Computed values

Task: estimate the HSE06 result for Al5 Ga1 In5 S17 Sc1 Te1 [P1, No. 1].
Answer: computed min. direct gap 2.40 eV, computed SOC-corrected band gap 2.31 eV, volumetric mass density 3.33 g/cm³ and energy relative to the most stable decomposition products 43 meV atom⁻¹

Task: estimate the HSE06 result for Al1 Mo1 O12 P3 [P2₁/c, No. 14].
Answer: computed min. direct gap 2.84 eV

Q: What does G0W0 with spin-orbit coupling give for Be1 Cd2 S4 Zn1 [I4̄, No. 82]?
A: The computed band gap is 3.5 eV.

Q: What does r²SCAN give for BiScO3 [C2/c]?
A: The self-trapped electron level depth is 1.79 eV and the self-trapping energy E_ST for electrons is 0.20 eV.

Q: What does r²SCAN give for Hf1 O6 Si1 Sr2 [Fm3̄m, No. 225] (remark: without LO-TO splitting)?
A: The highest-frequency Γ mode without LO–TO splitting is 862 1/cm.

Task: estimate the r2SCAN+U result for Ca3 Mn5 O18 Sr3 Ti1 [P3, No. 143].
Answer: mean atomic volume 11 Å³/atom

Q: What does HSE06 give for ordered Ge₀.₅Si₀.₅Se₂ [I4̄, No. 82]?
A: The computed min. direct gap is 2.84 eV.

Task: estimate the r2SCAN+U result for Fe1 Mn1 O24 P6 Sb2 Sn1 [R3, No. 146] (remark: the magnetic order is undecided).
Answer: maximum atomic magnetic moment μ_max 4.30 μB and energetic preference for ferromagnetism over the lowest-lying alternative ordering 0.0 meV per magnetic atom